DFT results

At the r2SCAN+rVV10 level, a single Cu atom adsorbed on the Pt(111) surface at a biaxial tensile strain of 1.5% (remark: this method missed its lab check on metal adatoms; the slab's magnetism may be an artefact) shows an adsorption energy referenced to the isolated gas-phase atom (negative if bound) of -3.761 eV. At the r2SCAN+rVV10 level, the reaction HCl(g) → HCl(surface, split or whole) on pristine monoclinic WO3(001) slab after adding 0.9 HCl per nm² as adsorbate (1.08 nm^2 surface supercell) (remark: not checked against measurements) shows a mean differential reaction energy over the range from zero to this coverage of -0.71 eV. According to HSE06 on r2SCAN geometries, 1.3×10²¹ cm⁻³ Pb-doped SiC (polytype 4H, P63mc, C-site dopant fraction 2.78%) (uncharged dopants in a regular array, each on a hexagonal site next to 4 silicon atoms, r2SCAN lattice as before doping, 3m symmetry at the dopant, SOC ignored) (remark: not checked against measurements; another form is close in energy, and other methods may prefer it) has a computed mean energy of the third-lowest impurity band in the gap (above the valence band edge) of 1.62 eV, a computed bottom of the third-lowest impurity band in the gap (above the valence band edge) of 1.23 eV, a computed top of the third-lowest impurity band in the gap (above the valence band edge) of 1.85 eV, a filling of the third-lowest impurity band in the gap of 100 %, a share on Pb of the third-lowest impurity band in the gap of 32 % and a share on Pb's neighbors of the third-lowest impurity band in the gap of 22 %. At the ωB97M(2) with measured sublimation enthalpies level, Ni(s) formation from Ni(CH2CHCH2)2(g) and 17 O3(g) with 6 CO2(g), 17 O2(g) and 5 H2O(g) as by-products (remark: the same calculation in ωB97M-V missed its lab check) shows a reaction enthalpy ΔH at T = 298 K of -68.71 eV. At the r2SCAN + one-dimensional multiphonon theory with HSE06 coupling level, a Mg–vacancy defect pair (Mg(In)–V(In)) in bixbyite In2O3 [Ia-3, #206] (at In sites with 6 O neighbors (average 2.18 Å) and 6 O neighbors (average 2.19 Å), spin moment 3 μB in the +1 charge state and 2 μB in the 0 charge state) (remark: the same atoms are lower as another defect; from an extrapolated curve; other routes probably dominate; such values missed their lab check badly, and real capture can be far faster) shows an electron-capture cross section of the +1 charge state at 300 K, direct multiphonon process of 4.7e-20 cm². According to DFT (r2SCAN), an O atom (bonded to 1 In and 3 Zn; 3.92 Å from the defect) at interstitial H (charge +1; as a hydroxyl; nearest metals In at 2.7 Å, Zn at 2.7 Å, Zn at 2.8 Å, In at 2.8 Å and In at 2.9 Å) in amorphous oxide with a metal composition of In:Ga:Zn = 4:1:1 (remark: not checked against measurements; a learned potential made the glass; without the cell's charged background, about 0.2 eV higher per unit of positive charge; with the core hole its sign may differ) has an initial-state contribution to the O 1s binding energy shift from the average over O atoms in the defect-free film of 0.12 eV and an initial-state oxygen 1s core-electron binding energy minus that of the same atom without the defect of 0.23 eV. At the r2SCAN+rVV10 level, polar orthorhombic (Pca21) Hf0.25Zr0.75O2 with Mg on 3.12% of the cation sites and compensating vacancies on 1.56% of the O sites (stress-free, one quasi-random Zr24Hf7MgO63 cell, uniform polarization reversal with the polar and spacer layers swapping roles) (remark: this method missed its lab check; real films switch at far lower fields) shows an intrinsic switching field from the maximum slope of the energy path, forward of 10.1 MV/cm and an intrinsic switching field from the maximum slope of the energy path, backward of 8.7 MV/cm. According to LAK with a full core hole on r2SCAN geometries, an O atom (neighbours Zn at 2.05 Å (which has 5 O), In at 2.12 Å (6 O), In at 2.20 Å (6 O), In at 2.28 Å (6 O)) in amorphous In-Zn oxide (In:Zn = 5:1) (defect-free, quenched sample 1, 1 eV broadening, energy scale calibrated to ZnO's measured peak) (remark: not checked against measurements; a learned potential made the glass) has an O K-edge σ_abs at peak 1 of 3 of 0.91 Mb, an O K-edge XAS peak cross-section (peak 2 of 3) of 0.87 Mb and an O K-edge absorption cross section at the 3rd of 3 peaks of 0.75 Mb. According to rev-vdW-DF2//r2SCAN+rVV10, the removal of one surface atom as Co(g) on clean Co(0001) surface after uptake of 28.5 H atoms/nm² (0.63 nm^2 surface supercell) (remark: not checked against measurements; a lower structure may exist; an upper bound; its electronic state is in doubt) has a removal energy at the easiest site found, with any ligands taken from the surface of 5.66 eV. At the harmonic transition-state theory on optB88-vdW//rev-vdW-DF2 level, the reaction Ir(cod)(Cp)* → Ir(cyclo[CCHCHCHCH])(cod)* + H* on Ir(211) precovered with 1.6 (Cp) per nm² (1.82 nm² cell, cod: 1,5-cyclooctadiene) (remark: the same calculation in rev-vdW-DF2 missed its lab check on clean surfaces' barriers; the barrier may be far too high, as the path may not begin at the reactant's lowest pose; any barrier to entering the layer is left out; may be too fast, as any rise to the separated fragments isn't counted) shows a log10(reaction probability per collision from the gas) at 300 °C, site blocking by the layer ignored of 0.0. At the HISS level, a vacant oxygen site near the boundary between (001)-oriented SnO and its amorphous Al2O3 overlayer (2.6 Å from interface 2 in a-Al2O3, coordinated by 3 Al) (remark: one site in one model; a lower structure may be missing; the same calculation in HSE06 missed its lab check) shows a +2/0 CTL relative to the SnO VBM of 0.29 eV. At the DFT (r2SCAN) level, an O atom (bonded to 1 Ga and 2 Zn; 2.79 Å from the defect) at an O vacancy holding one H (charge -1; as H on metal; the missing O was bonded to 4 Zn; nearest metals Zn at 1.6 Å, Zn at 1.8 Å, Zn at 1.8 Å, Zn at 2.5 Å and Zn at 3.4 Å) in amorphous ternary oxide containing gallium and zinc in a mole ratio of 1 to 5 (remark: such values missed their lab check; a learned potential made the glass; metals trap two of the electrons, and in HSE06 such forms are almost never as stable as charge +1) shows a ¹⁷O QCC (C_Q) of 4.78 MHz and an asymmetry parameter η of the electric field gradient tensor of 0.74. According to DFT (r2SCAN), the Cu-Cu pair (Cu on Mo's site) in Mo [Im-3m] (108-site supercell, 2.66 Å apart, on lattice sites 2.73 Å apart, sharing no host neighbours) has a change in relaxation volume upon pair formation of -0.1 Å³, a max. displacement of a matrix atom of 0.05 Å, a Cu Bader charge of -0.37 e, a closest Cu-Mo contact of 2.72 Å and a displacement of Cu from the ideal lattice site of 0.04 Å. At the hybrid DFT (HSE06) level, a Pd substitutional on Zn (Pd(Zn)) in cubic Zn4SeS3 [P-43m, #215] (alloy with ordered site occupancies) shows a dNN(Pd–S) at q = -2 of 2.38 Å and an off-centre displacement of the Pd atom at charge -2 of 0.87 Å. According to r2SCAN on HSE06 geometries, a Ga–vacancy defect pair (Ga(Al)–V(O)) in theta-Al2O3 (charge -1, spin 1/2, on the Al site with 4 O at a mean 1.77 Å and the O site with 3 Al at a mean 1.79 Å, about C1 symmetry, nucleus: O with 3 Al at 1.75 to 1.89 Å, 1.89 Å from the atom with the most spin) (remark: in a test radical the isotropic part was over 25% off the all-electron value) has an isotropic ¹⁷O HFCC of -57.5 MHz and an anisotropic part b of the ¹⁷O hyperfine interaction (A∥ = a_iso + 2b) of -6.81 MHz. According to RPBE on r2SCAN geometries, substitutional Ag on the Ni site in amorphous Ni50Ta50 (avg. over sites) (remark: not checked against measurements; a learned potential made the glass; only 2 sites gave a value) has a formation energy of the substitutional atom, bulk Ag and Ni references of 1.76 eV.